- TaNbRu2 (space group P4/mmm), (110) surface, 6.4 Å film: r²SCAN surface energy σ 2.56 J/m²
- ZnNiSb (space group F-43m, cubic): GGA-PBEsol lattice parameter a 5.856 Å
- BiSb3Te6 (space group Cm, monoclinic), substitutional Sc impurity at the Sb site (site 2 of 3), 1 out of 9: PET-OMat-S+D3(BJ) (machine-learned potential) energy of substitution -2.63 eV
- RuScP (space group P-62m, hexagonal), neutral missing Sc atom, 27-atom supercell, referenced to the pure elements: PET-MAD-S 1.6 (machine-learned potential) formation energy 3.16 eV
- Zn4MgSSe4 (space group R3m, rhombohedral): GGA-PBEsol orientationally averaged effective hole mass (harmonic average) 0.299 mₑ
- HfMoS4 (space group P-6m2, hexagonal), substitutional Bi impurity at the S site (next to 3 Mo), 6.25% Bi-doped: GGA-PBEsol electronic DOS in a window of about ±0.4 eV centered on the Fermi energy 0.341 states/eV per atom
- Mo2S3Se (space group Pmn21, orthorhombic), neutral missing S atom (site 2 of 3), 24-atom supercell, referenced to the pure elements: PBE+rVV10L (remark: doubtful: it includes the strain energy of another functional's geometry) formation energy 3.06 eV
- AlScN2 (space group P4/mmm, tetragonal), neutral missing Al atom, calculated in a cell of 32 atoms: TPSS maximum local spin moment 0.068 μ_B